Calculated properties

At the HSE06 level, a Cr interstitial defect paired with a substitutional Zn atom (Cr_i–Zn_Si) in Si (silicon) (charge -1, spin 5/2, about C3v symmetry, nucleus: Si with 4 Si at 2.32 to 2.41 Å and 1 Cr at 2.51 Å, 2.51 Å from the atom with the most spin, mean of 3 alike) (remark: the isotropic part lacks core polarization) shows a ²⁹Si A-tensor principal component of least magnitude of 8.88 MHz, a ²⁹Si principal hyperfine coupling constant (intermediate in magnitude) of 9.57 MHz and a ²⁹Si A-tensor eigenvalue of greatest magnitude of 11.2 MHz. At the r2SCAN+rVV10 level, a C atom (in C8H21N2Sn; bonded to 3 H and N; one of 4 alike) of the adsorbed product of the step O-H* + Sn(tBu)(NMe2)3 → O-Sn(tBu)(NMe2)2* + HNMe2 on hydroxylated wurtzite ZnO(0001), with 5.6 bridging OH per nm² (coverage 0.92 per nm²) (remark: the slab has an unscreened polarization field; the product may have lower forms) shows a d_min(C–H) of 1.09 Å, a maximum C–H bond length of 1.10 Å, a d(C–N) of 1.46 Å and a vertical offset Δz from the highest non-H atom of the pre-adsorption surface of 1.2 Å.